Task: estimate the optPBE-vdW result for a Bi-for-Te substitution in AuHTe (No. 2) (1 in every 12 substituted).
Answer: mean density of states in a window of roughly ±0.4 eV centred on E_F 0.143 states/eV per atom

Q: What does PBEsol give for the (10-10) surface of ZrPdAg (P63/mmc) (12.3 Å film)?
A: The calculated bandgap energy is 0.00 eV.

Q: What does SCAN give for the (010) surface of Bi4S5Se (C2/m) (6.1 Å film) (remark: doubtful: it includes the strain energy of another functional's geometry)?
A: The surface energy γ is 0.35 J/m^2.

Q: What does PET-OMat-S+D3(BJ) (machine-learned potential) give for a neutral Ba vacancy in Ba2Bi2Se5 (P-3m1) (36-atom cell, from the pure elements)?
A: The ΔE_f is 5.13 eV.

Q: What does r2SCAN give for the (001) surface plane of As2Ba5 (No. 15) (12.9 Å thick)?
A: The surface energy γ is 0.45 J/m^2.

Q: What does HISS give for the (100) surface of CaInO2Cl (C2/m) (21.6 Å film)?
A: The calculated E_g^dir is 4.096 eV.

Q: What does r2SCAN give for Ni2CuSb (Fm-3m)?
A: The lattice constant a is 5.924 Å, the volumetric mass density is 9.671 g/cm3, the avg. NN distance r_NN is 2.565 Å and the minimum nearest-neighbour distance is 2.565 Å.

Task: estimate the LDA result for Bi2U (No. 129) (remark: not the ground state).
Answer: mean density of states in a window of roughly ±0.2 eV centred on E_F 3.303 states/eV per atom, near-E_F spin polarization 85.30 % and maximum atom-resolved spin moment 1.903 Bohr magnetons
As measured, it has an ordered moment of 2.1 μB (for U, 80 K).